First-principles data

Calculations on the band of the Ga-O stretch of OH bonded to Ga (mixed with the motion of the slab's own bonds; 6 modes per cell) on GaAs(110), with one OH on each top Ga and one H on each top As (1.4 nm² cell) with rev-vdW-DF2 yield a mean length of the stretching bonds of 1.837 Å.
With r2SCAN + Boltzmann transport with a constant mean free path, we obtain for cubic Lu₃Ni₆Si₂ (Im-3m) (r²SCAN geometry) (remark: this method missed its lab check; the bands' parts of the mean Hall coefficient nearly cancel, so unequal scattering could change even its sign) an apparent carrier density from the size of the mean Hall coefficient at 295 K of 0.468 ×10²² cm⁻³ and a Hall mobility at 295 K per nm of mean free path of 2.62 cm²/(V s).
With transition-state theory on HSE06-D3(BJ)//r2SCAN+rVV10, we obtain for methoxo(methyl)bis(methylcyclopentadienyl)hafnium adsorbed on hydroxylated monoclinic ZrO₂ (-111) surface with a bridging OH density of 4.5 nm⁻² (simulation cell cross-section 1.33 nm²) (remark: not checked against measurements; includes a rearrangement of the surface) a Arrhenius activation energy of molecular desorption (250 °C) of 1.78 eV, a log10 of the rate constant of molecular desorption in s⁻¹ (150 °C) of 0.4, a log10 of the rate constant of molecular desorption in s⁻¹ (250 °C) of 4.5, a log10 of the rate constant of molecular desorption in s⁻¹ (350 °C) of 7.2 and a log10 of the rate constant of molecular desorption in s⁻¹ (450 °C) of 9.1.
With r2SCAN ΔSCF on r2SCAN+rVV10 geometries, we obtain for a surface Ru atom (bonded to 9 Ru, and to Cl of the adsorbate; level with the adsorbate-free surface's top heavy atom; one of 4 alike) beside reacted SiCl4 (split into Cl3Si (on Ru) and Cl (on Ru)) on clean Ru(0001) (adsorbed at an areal density of 0.99/nm²) (remark: its lab check passed, but had no case like this; other products may be lower) a core-level Ru 3d5/2 binding energy (from the Fermi level, calibrated to one measured line) of 279.74 eV, a core-level Ru 3d5/2 binding-energy shift (relative to the substrate's own line) of -0.25 eV, an initial-state part of the Ru 3d5/2 shift (relative to the substrate's own line) of -0.20 eV and a final-state (screening) part of the Ru 3d5/2 shift (relative to the substrate's own line) of -0.05 eV.
Calculations on Ir (Fm-3m) (under a constant hydrostatic pressure of 4 GPa, in shear on (111) along [11-2], other stresses relaxed, stress and strain counted from the hydrostatic state) with DFT (r2SCAN) yield a distance between the Ir-Ir neighbours that the load stretches most (at 0% shear strain) of 2.708 Å, a distance between the Ir-Ir neighbours that the load stretches most (at 1.4% shear strain) of 2.726 Å, a distance between the Ir-Ir neighbours that the load stretches most (at 3.5% shear strain) of 2.753 Å, a distance between the Ir-Ir neighbours that the load stretches most (at 7% shear strain) of 2.802 Å and a distance between the Ir-Ir neighbours that the load stretches most (at 10.5% shear strain) of 2.856 Å.
Calculations on Cl substituting for Ni at the coincidence interface of NiAl(110) with bcc Ta(110) (one impurity atom per 0.70 nm², near-coincidence match of 2:3 surface cells, in-plane rotation 0°, misfit accommodated by straining the tantalum 0.1% and 0.1%) with DFT (PBEsol) (remark: the same calculation in r2SCAN missed its lab check; an idealized interface, with no sites tried inside the Ta; the conductor would break within itself first) yield a Rice-Wang change in the work of separation per solute atom (negative if embrittling) (solute on the Ta fracture surface) of -3.68 eV.
With DFT (PBEsol), we obtain for polar Pca2₁ HfO₂ containing Nd on 6.25% of cation sites together with compensating O-site vacancies on 1.56% of O sites (biaxially strained (+2%) (111) film, one Hf₃₀Nd₂O₆₃ special quasi-random supercell, monodomain state, direction 1 the long axis and direction 3 the polar axis, with P measured from fluorite) (remark: not checked against measurements) an elastic constant C44 of 76 GPa, an elastic constant C55 of 55 GPa and an elastic constant C66 of 95 GPa.
Calculations on gaseous Rh(OMe) (name: methoxorhodium) with ωB97M-V//ωB97X-D3(BJ) (remark: not checked against measurements; a ground state's spin is unsure; spin-contaminated) yield an adiabatic electron affinity of 0.95 eV.
Calculations on a vacancy of O in alpha-quartz SiO2 (P3221) (charge -1, spin 1/2, about C1 symmetry, nucleus: O with 2 Si at 1.60 to 1.62 Å, 3.74 Å from the atom with the most spin) with hybrid DFT (HSE06) (remark: a lower, rearranged state exists) yield an isotropic ¹⁷O hyperfine coupling a of -9.11 MHz, an axial ¹⁷O hyperfine coupling b (A∥ = a + 2b) of -0.77 MHz, a quadrupole coupling eQVzz/h of ¹⁷O of -5.55 MHz, a field-gradient asymmetry η of 0.14, a net spin on the atom (in its Voronoi cell) of 0.018 electrons and a net s spin on the atom (in its PAW sphere) of 0.001 electrons.
With DFT (PBEsol), we obtain for CoSi₂ (fluorite, C1), Σ11 (113)[1-10] symmetric tilt GB, W on Co site (A = 0.94 nm² per solute) (remark: not checked against measurements; the fracture surfaces are metastable) a Rice-Wang change in the work of separation per solute atom (negative if embrittling) (solute at its most stable site on either fracture surface) of -0.12 eV.
Calculations on one Li atom on free-standing monolayer 1H-WS2 with one S vacancy in the upper face with HSE06+rVV10 on r2SCAN+rVV10 geometries (remark: the same calculation in r2SCAN+rVV10 missed its lab check; the path crosses beside the opening) yield an energy relative to the free atom (at the transition state for passing through) of 2.83 eV and an energy relative to an adatom on the pristine sheet (at the transition state for passing through) of 4.25 eV.
With LAK on r2SCAN geometries, we obtain for InGaZnO₄ (R3m) doped with yttrium to 7.7×10²⁰ atoms/cm³ (6.25% of the gallium sites) (ordered uncharged dopants in a crystal with separate gallium and zinc layers, r2SCAN-optimized lattice of the undoped material, spin-orbit effects ignored) (remark: not checked against measurements) a number of free carriers per dopant in the host's bands of 0.00.
With RPBE//r2SCAN+rVV10, we obtain for the reaction AsH2* + H* → AsH* + H2(g) (elimination from an adsorbed fragment; the group's H leaves with the other site's H, and its As atom bonds to that site) at two neighbouring atoms of a step's edge (Si-AsH2 and Si-H) on otherwise hydrogen-terminated Si(001) 2x1 surface with non-rebonded SB-type steps (periodic surface cell, 4.73 nm²) (remark: not checked against measurements) a reaction energy (to the separated products) of 0.68 eV, a reaction energy (to the adsorbed products, before desorption) of 0.71 eV and a desorption energy of the gaseous product of -0.03 eV.
Calculations on the Mg–Kr pair (neutral atoms, isolated) (most stable electronic state found, E = 0 for the dissociated atoms) with scalar-relativistic Hartree-Fock (remark: not checked against measurements) yield an interaction energy (0.5 Å apart) of 912.5 eV, an interaction energy (0.6 Å apart) of 534.0 eV, an interaction energy (0.7 Å apart) of 315.0 eV, an interaction energy (0.8 Å apart) of 195.8 eV, an interaction energy (0.9 Å apart) of 129.3 eV and an interaction energy (1 Å apart) of 89.64 eV.
With r2SCAN+rVV10//rev-vdW-DF2, we obtain for gaseous Cd2Cl4 in the saturated vapor over solid CdCl2 (layered structure, space group R-3m, 1 formula unit per primitive cell) (remark: the same calculation in rev-vdW-DF2 missed its lab check on differences between like compounds; melting and decomposition are ignored) a mole fraction (at the temperature where the vapor pressure is 1 Torr) of 0.0043.
With RPBE//rev-vdW-DF2, we obtain for the reaction Rh(acac)(cod)(g) + 11 (CH3)2NNH2(g) → Rh(s) + 11 CH3NCH2(g) + 11 HCN(g) + 2 CO(g) + 41/2 H2(g) (acac: acetylacetonate, cod: 1,5-cyclooctadiene) (remark: this method missed its lab check, putting depositions too far uphill) an electronic reaction energy of 18.45 eV, a reaction free energy with each gas at 1 bar (200 °C) of -10.24 eV, a reaction free energy with each gas at 1 bar (300 °C) of -14.97 eV and a reaction free energy with each gas at 1 bar (400 °C) of -19.77 eV.
With transition-state theory on r2SCAN-D4//PBE0-D3(BJ), we obtain for the gas-phase reaction RuCpEt(CO)2 + H2O → RuCp(OH)(CO)2 + C2H6 (remark: not checked against measurements; the barrier from the reactants' complex may be much higher) a log10 of the rate per molecule in s⁻¹ under 100 Pa of the co-reactant (200 °C) of -18.2, a log10 of the rate per molecule in s⁻¹ under 100 Pa of the co-reactant (300 °C) of -14.6 and a log10 of the rate per molecule in s⁻¹ under 100 Pa of the co-reactant (400 °C) of -12.1.
Calculations on a parallel bilayer of WSe2 with its upper layer shifted 1/6 of the cell's long diagonal from AbA AbA stacking (at -2% biaxial strain, sites lettered from the bottom, anions in capitals, AbA BcB is at 1/3) with r2SCAN+rVV10 (remark: not checked against measurements) yield an energy relative to AbA BcB stacking of 39.68 meV per unit cell, an interlayer spacing between the facing atomic planes of 3.633 Å and an electrostatic potential step (vacuum above minus below) of -6.8 mV.
Calculations on an O atom (neighbours Zn at 1.95 Å (which has 4 O), Zn at 1.97 Å (4 O), In at 2.14 Å (6 O), In at 2.28 Å (6 O)) in amorphous InGaZnO4 (defect-free, quenched sample 2, 1 eV broadening, energy scale calibrated to ZnO's measured peak) with LAK with a full core hole on r2SCAN geometries (remark: such values missed their lab check; a learned potential made the glass) yield an onset of the O K-edge absorption (where the cross-section reaches 0.25 Mb) of 531.69 eV, a centroid of the O K-edge absorption (over 528 to 548 eV) of 538.31 eV, a peak energy of the O K-edge absorption (1st of 2 peaks) of 533.5 eV and a peak energy of the O K-edge absorption (2nd of 2 peaks) of 537.3 eV.
Calculations on interstitial O near the interface of amorphous SiO2 on amorphous InGaZnO4 (model 2) (1.1 Å into the amorphous InGaZnO4 from interface 2, bonded to 2 In + 1 Zn at charge +2, bonded to 2 In + 1 Zn at charge -2) with hybrid DFT (HSE06) (remark: one site in one model; the defect moves or rebonds away from this site; this method missed its lab check) yield an isotropic O-17 hyperfine coupling of the atom with the most spin (charge state +1) of -54.9 MHz.
Calculations on gaseous ScS⁻ (singlet, anion of: scandium monosulfide) with ωB97X-D3(BJ) yield a zero-point energy of 0.034 eV and a harmonic wavenumber of 555 cm-1.
Calculations on a C atom (in C10H8Co; bonded to H, 2 C and Co; one of 8 alike) of reacted CoCp2 (split into C10H8Co (on Ru) and 2 × H (on Ru)) on bare, unpassivated (110) RuAl (adsorbed at an areal density of 1.00/nm²) with RPBE ΔSCF on r2SCAN+rVV10 geometries (remark: not checked against measurements; other products may be lower) yield a core-level C 1s binding-energy shift (relative to C bonded to 4 H in gaseous CH4, after adding the adsorbate-free surface's work function) of -1.73 eV.
With r2SCAN+rVV10, we obtain for tricarbonyl(trimethylenemethane)ruthenium adsorbed on a full inhibitor layer of dichlorodimethylsilane (bound by SiMe2Cl2 + H* → SiC2H6Cl* + HCl; 2.6 per nm²) on a-Si₃N₄ surface bearing 4.3 NH₂ groups and 4.3 NH groups per nm² (simulation cell cross-section 1.16 nm²) (remark: not checked against measurements; one patch of a glass that a learned potential made; the slab has a lower form) a molecular adsorption energy (negative if bound) of -0.55 eV.
Calculations on the gas-phase dissociation GaMe2I⁻ → GaMeI + CH3⁻ with ωB97M-V//ωB97X-D3(BJ) (remark: not checked against measurements) yield a dissociation energy at 0 K of 3.73 eV.
Calculations on an unsupported (001) nanosheet comprising 6 cationic layers of orthorhombic Pca21-HfO₂ (Ps along c, 1 × (NH₂⁻ on the + face, H⁺ on the − face) adsorbed per cell of area 26 Å²) with LDA on r2SCAN+rVV10 geometries (remark: not checked against measurements; sensitive to the arrangement of H) yield a vacuum level at the polarization's positive face minus that at its negative face of -1.31 eV.
Calculations on a Ga atom (bonded to 4 O; 3.90 Å from the defect) at interstitial H (charge +1; as a hydroxyl; nearest metals Ga at 2.5 Å, In at 2.7 Å, In at 3.0 Å, In at 3.3 Å and Zn at 3.5 Å) in amorphous In-Ga-Zn-O (In:Ga:Zn = 2:1:1) with DFT (r2SCAN) (remark: such values missed their lab check; a learned potential made the glass; the sign means little, as η is near 1) yield a quadrupole coupling C_Q of ⁷¹Ga of -13.1 MHz and a field-gradient asymmetry η of 0.99.
Calculations on an O atom (bonded to 1 Ti at 1.83 Å and 1 Ta at 1.86 Å with an angle of 121°; 1.8 Å into the amorphous Ta2O5 from the electrode's outer plane) in a stack of amorphous Ta2O5 between TiN(001) electrodes with 5.2 more O per nm² with r2SCAN ΔSCF (remark: atoms' shifts narrowly missed their lab check; one small model of the interface; the oxide's binding energies are probably too high) yield a core-level O 1s binding energy (from the Fermi level, calibrated to one measured line) of 529.75 eV.
Calculations on pyridine adsorbed on clean Mo(110) (simulation cell cross-section 1.12 nm²) with optB88-vdW//r2SCAN+rVV10 (remark: not checked against measurements) yield a molecular adsorption energy (negative if bound) of -2.65 eV.
With r2SCAN ΔSCF, we obtain for a Ti atom (bonded to 2 O at 1.86 to 2.00 Å and 5 N at 2.10 to 2.42 Å; bonded to the added O; in the electrode's outer plane) at interstitial O (1.9 Å into the amorphous ZrO2 from the electrode's outer plane) in a stack of TiN(001)/a-ZrO₂/TiN(001) (+5.2 O/nm²) (remark: atoms' shifts narrowly missed their lab check; one small model of the interface; includes a wider rearrangement of the stack) a core-level Ti 2p binding-energy shift (relative to the same atom without the defect) of 0.29 eV.
Calculations on single Cs atom on freestanding pristine monolayer 1H-MoSe₂ with r2SCAN+rVV10 (remark: not checked against measurements) yield a barrier to pass through the sheet from where it lands of 10.75 eV.
Calculations on Br-atom loss on electron ionization of gaseous WO₂Br₂ (products: WO₂Br⁺ + Br + 2 e⁻) with PBE0-D3(BJ)//ωB97X-D3(BJ) (remark: not checked against measurements) yield a thermochemical threshold energy at 0 K of 13.32 eV.
Calculations on the third saddle point on the path by which water, aided by H₃PO₄, cleaves the Si–N bond of the silicon nitride model compound SiF₃-N(SiH₃)₂ in aqueous solution (3 further explicit waters, etchant at 1 mol/L, associative path; at this point: H transfer) with B3LYP-D4/C-PCM yield a Si-N distance (bond to the leaving group) of 1.817 Å and a magnitude of the imaginary frequency of 1008 cm-1.